Computed values

Calculations on Zn2La [Imma] with r2SCAN meta-GGA yield a number of 5d electrons per lanthanum atom in filled states of 2.9, a barycentre of the filled part of the La 5d band referenced to the Fermi energy of -1.76 eV, a number of 4f electrons per lanthanum atom in filled states of 0.2, a barycentre of the filled part of the La 4f band referenced to the Fermi energy of -1.11 eV, a number of 3d electrons per zinc atom in filled states of 9.9 and a barycentre of the filled part of the Zn 3d band referenced to the Fermi energy of -7.20 eV.
With r2SCAN+U, we obtain for Ca4Mn2O7 [Cmce] a number of 3d electrons per manganese atom in filled states of 5.0, a band center ε_3d − E_VBM of occupied Mn states of -3.53 eV, a number of 2p electrons per oxygen atom in filled states of 5.3 and a band center ε_2p − E_VBM of occupied O states of -2.77 eV.
Calculations on Rh3Zn3O8 [R-3m] with r2SCAN meta-GGA yield a number of 3d electrons per zinc atom in filled states of 9.9, a barycentre of the filled part of the Zn 3d band referenced to the Fermi energy of -5.53 eV, a number of 4d electrons per rhodium atom in filled states of 7.2, a barycentre of the filled part of the Rh 4d band referenced to the Fermi energy of -2.56 eV, a number of 2p electrons per oxygen atom in filled states of 5.0 and a barycentre of the filled part of the O 2p band referenced to the Fermi energy of -4.43 eV.
With r2SCAN meta-GGA, we obtain for W3Ta5 [P4/mmm] a number of 5d electrons per tantalum atom in filled states of 4.0, a barycentre of the filled part of the Ta 5d band referenced to the Fermi energy of -1.97 eV, a number of 5d electrons per tungsten atom in filled states of 5.0 and a barycentre of the filled part of the W 5d band referenced to the Fermi energy of -2.01 eV.
Calculations on Cr4CoMgO8 [I-4m2] with r2SCAN+U yield a number of 3d electrons per cobalt atom in filled states of 7.2, a band center ε_3d − E_VBM of occupied Co states of -2.86 eV, a number of 3d electrons per chromium atom in filled states of 4.1, a band center ε_3d − E_VBM of occupied Cr states of -2.20 eV, a number of 2p electrons per oxygen atom in filled states of 5.1 and a band center ε_2p − E_VBM of occupied O states of -3.73 eV.
Calculations on TlInCl3 [P-3] with r2SCAN+rVV10 yield a number of 3p electrons per chlorine atom in filled states of 5.4 and a band center ε_3p − E_VBM of occupied Cl states of -2.03 eV.
Calculations on RbAgSe3 [C2/c] with r2SCAN+rVV10 yield a number of 4p electrons per rubidium atom in filled states of 6.0, a band center ε_4p − E_VBM of occupied Rb states of -11.00 eV, a number of 4d electrons per silver atom in filled states of 9.8, a band center ε_4d − E_VBM of occupied Ag states of -3.98 eV, a number of 4p electrons per selenium atom in filled states of 4.5 and a band center ε_4p − E_VBM of occupied Se states of -2.78 eV.
Calculations on Ba2Rb14O9 [P-3] with r2SCAN+rVV10 yield a number of 4p electrons per rubidium atom in filled states of 6.0, a band center ε_4p − E_VBM of occupied Rb states of -11.03 eV, a number of 5p electrons per barium atom in filled states of 5.9, a band center ε_5p − E_VBM of occupied Ba states of -10.84 eV, a number of 2p electrons per oxygen atom in filled states of 5.4 and a band center ε_2p − E_VBM of occupied O states of -0.50 eV.
Calculations on InAu2Ag4 [C2/m] with r2SCAN meta-GGA yield a number of 5p electrons per indium atom in filled states of 2.3 and a barycentre of the filled part of the In 5p band referenced to the Fermi energy of -3.21 eV.
Calculations on W3Lu2Ba6O18 [R-3m] with r2SCAN meta-GGA yield a number of 5d electrons per tungsten atom in filled states of 3.1, a band center ε_5d − E_VBM of occupied W states of -4.05 eV, a number of 2p electrons per oxygen atom in filled states of 5.0 and a band center ε_2p − E_VBM of occupied O states of -2.08 eV.
With r2SCAN+U, we obtain for AlCuTlF6 [C2] a number of 3p electrons per aluminum atom in filled states of 0.5, a band center ε_3p − E_VBM of occupied Al states of -4.34 eV, a number of 2p electrons per fluorine atom in filled states of 5.7 and a band center ε_2p − E_VBM of occupied F states of -3.31 eV.
With r2SCAN meta-GGA, we obtain for AlZnMg6 [P-6m2] a number of 3d electrons per zinc atom in filled states of 10, a barycentre of the filled part of the Zn 3d band referenced to the Fermi energy of -7.47 eV, a number of 3p electrons per aluminum atom in filled states of 3.7 and a barycentre of the filled part of the Al 3p band referenced to the Fermi energy of -2.77 eV.
Calculations on Sn2MnHf6 [P-62m] with r2SCAN meta-GGA yield a number of 5p electrons per tin atom in filled states of 3.1 and a barycentre of the filled part of the Sn 5p band referenced to the Fermi energy of -2.85 eV.
With r2SCAN meta-GGA, we obtain for Sn2AgLa2 [P4/mbm] a number of 5s electrons per tin atom in filled states of 1.4, a barycentre of the filled part of the Sn 5s band referenced to the Fermi energy of -7.27 eV, a number of 5p electrons per tin atom in filled states of 2.9 and a barycentre of the filled part of the Sn 5p band referenced to the Fermi energy of -2.02 eV.
With r2SCAN+rVV10, we obtain for VS4I [P-1] a number of 3d electrons per vanadium atom in filled states of 3.9, a barycentre of the filled part of the V 3d band referenced to the Fermi energy of -2.40 eV, a number of 3p electrons per sulfur atom in filled states of 4.2, a barycentre of the filled part of the S 3p band referenced to the Fermi energy of -3.91 eV, a number of 5p electrons per iodine atom in filled states of 5.1 and a barycentre of the filled part of the I 5p band referenced to the Fermi energy of -2.11 eV.
Calculations on PuBeKSe3 [P2_1/m] with r2SCAN+rVV10 yield a number of 3p electrons per potassium atom in filled states of 6.0, a band center ε_3p − E_VBM of occupied K states of -14.24 eV, a number of 6d electrons per plutonium atom in filled states of 2.0, a number of 5f electrons per plutonium atom in filled states of 5.3, a band center ε_5f − E_VBM of occupied Pu states of -0.73 eV and a number of 4p electrons per selenium atom in filled states of 4.6.
Calculations on TaScN2 [P6_3/mmc] with r2SCAN meta-GGA yield a number of 3d electrons per scandium atom in filled states of 1.5, a barycentre of the filled part of the Sc 3d band referenced to the Fermi energy of -5.22 eV, a number of 5d electrons per tantalum atom in filled states of 3.3, a barycentre of the filled part of the Ta 5d band referenced to the Fermi energy of -4.39 eV, a number of 2p electrons per nitrogen atom in filled states of 4.2 and a barycentre of the filled part of the N 2p band referenced to the Fermi energy of -5.70 eV.
Calculations on In2Ag6Mg [P4_2/mnm] with r2SCAN meta-GGA yield a number of 4d electrons per silver atom in filled states of 9.8, a barycentre of the filled part of the Ag 4d band referenced to the Fermi energy of -5.19 eV, a number of 5s electrons per indium atom in filled states of 1.4, a barycentre of the filled part of the In 5s band referenced to the Fermi energy of -6.09 eV, a number of 5p electrons per indium atom in filled states of 2.9 and a barycentre of the filled part of the In 5p band referenced to the Fermi energy of -3.15 eV.
With r2SCAN meta-GGA, we obtain for In2Mg2SrBa [P-3m1] a number of 5p electrons per barium atom in filled states of 6.0, a barycentre of the filled part of the Ba 5p band referenced to the Fermi energy of -14.14 eV, a number of 5s electrons per indium atom in filled states of 1.6, a barycentre of the filled part of the In 5s band referenced to the Fermi energy of -5.25 eV, a number of 5p electrons per indium atom in filled states of 3.5 and a barycentre of the filled part of the In 5p band referenced to the Fermi energy of -1.20 eV.
Calculations on Pd2La6N [P2_1/c] with r2SCAN meta-GGA yield a number of 2p electrons per nitrogen atom in filled states of 3.9 and a barycentre of the filled part of the N 2p band referenced to the Fermi energy of -3.24 eV.
Calculations on Au3Pd2Ca8 [Cmmm] with r2SCAN meta-GGA yield a number of 4d electrons per palladium atom in filled states of 9.7, a barycentre of the filled part of the Pd 4d band referenced to the Fermi energy of -2.98 eV, a number of 5d electrons per gold atom in filled states of 9.8 and a barycentre of the filled part of the Au 5d band referenced to the Fermi energy of -4.93 eV.
Calculations on Zn2RhHf [Pmmn] with r2SCAN meta-GGA yield a number of 5d electrons per hafnium atom in filled states of 3.5, a barycentre of the filled part of the Hf 5d band referenced to the Fermi energy of -2.65 eV, a number of 4d electrons per rhodium atom in filled states of 8.5, a barycentre of the filled part of the Rh 4d band referenced to the Fermi energy of -2.78 eV, a number of 3d electrons per zinc atom in filled states of 9.9 and a barycentre of the filled part of the Zn 3d band referenced to the Fermi energy of -7.57 eV.
With r2SCAN meta-GGA, we obtain for GaFe5Ti6 [Immm] a number of 4p electrons per gallium atom in filled states of 2.8 and a barycentre of the filled part of the Ga 4p band referenced to the Fermi energy of -2.79 eV.
Calculations on Pd2Ca5Si [I4/mcm] with r2SCAN meta-GGA yield a number of 4d electrons per palladium atom in filled states of 9.7, a barycentre of the filled part of the Pd 4d band referenced to the Fermi energy of -3.07 eV, a number of 3p electrons per silicon atom in filled states of 4.2 and a barycentre of the filled part of the Si 3p band referenced to the Fermi energy of -1.64 eV.
Calculations on InCoTi [Cmcm] with r2SCAN meta-GGA yield a number of 5p electrons per indium atom in filled states of 2.2 and a barycentre of the filled part of the In 5p band referenced to the Fermi energy of -3.55 eV.
Calculations on Ga2CoZr6H10 [P-62c] with r2SCAN meta-GGA yield a number of 4d electrons per zirconium atom in filled states of 3.1, a barycentre of the filled part of the Zr 4d band referenced to the Fermi energy of -3.02 eV, a number of 3d electrons per cobalt atom in filled states of 7.9, a barycentre of the filled part of the Co 3d band referenced to the Fermi energy of -2.47 eV, a number of 4s electrons per gallium atom in filled states of 1.2 and a barycentre of the filled part of the Ga 4s band referenced to the Fermi energy of -6.55 eV.
With r2SCAN+rVV10, we obtain for C20H15FN2O2 [P-1] a number of 2p electrons per carbon atom in filled states of 2.7, a band center ε_2p − E_VBM of occupied C states of -5.25 eV, a number of 1s electrons per hydrogen atom in filled states of 0.7, a band center ε_1s − E_VBM of occupied H states of -5.98 eV, a number of 2p electrons per oxygen atom in filled states of 4.1 and a band center ε_2p − E_VBM of occupied O states of -5.80 eV.
Calculations on VMnAgO4 [Pnma] with r2SCAN+U yield a number of 4d electrons per silver atom in filled states of 9.9, a band center ε_4d − E_VBM of occupied Ag states of -2.03 eV, a number of 3d electrons per manganese atom in filled states of 5.1, a band center ε_3d − E_VBM of occupied Mn states of -2.54 eV, a number of 3d electrons per vanadium atom in filled states of 3.0 and a band center ε_3d − E_VBM of occupied V states of -4.40 eV.
With r2SCAN+rVV10, we obtain for C26H22Cl2IrN6 [P-1] a number of 5d electrons per iridium atom in filled states of 7.1, a band center ε_5d − E_VBM of occupied Ir states of -3.30 eV, a number of 2p electrons per carbon atom in filled states of 2.7, a band center ε_2p − E_VBM of occupied C states of -5.47 eV, a number of 2p electrons per nitrogen atom in filled states of 3.4 and a band center ε_2p − E_VBM of occupied N states of -5.74 eV.
With r2SCAN+rVV10, we obtain for CH8BeF4LiNO [P2_1/c] a number of 2p electrons per carbon atom in filled states of 3.2, a band center ε_2p − E_VBM of occupied C states of -3.68 eV, a number of 2p electrons per oxygen atom in filled states of 5.1, a band center ε_2p − E_VBM of occupied O states of -2.30 eV, a number of 2p electrons per nitrogen atom in filled states of 4.1 and a band center ε_2p − E_VBM of occupied N states of -6.24 eV.
Calculations on SnGaNb6 [Amm2] with r2SCAN meta-GGA yield a number of 4d electrons per niobium atom in filled states of 4.2, a barycentre of the filled part of the Nb 4d band referenced to the Fermi energy of -2.00 eV, a number of 4s electrons per gallium atom in filled states of 1.1, a barycentre of the filled part of the Ga 4s band referenced to the Fermi energy of -7.07 eV, a number of 4p electrons per gallium atom in filled states of 2.4 and a barycentre of the filled part of the Ga 4p band referenced to the Fermi energy of -2.67 eV.
With r2SCAN+rVV10, we obtain for La3PN [P2_1/m] a number of 5d electrons per lanthanum atom in filled states of 1.8, a barycentre of the filled part of the La 5d band referenced to the Fermi energy of -2.03 eV, a number of 4f electrons per lanthanum atom in filled states of 0.2, a barycentre of the filled part of the La 4f band referenced to the Fermi energy of -2.14 eV, a number of 3p electrons per phosphorus atom in filled states of 3.7 and a barycentre of the filled part of the P 3p band referenced to the Fermi energy of -2.50 eV.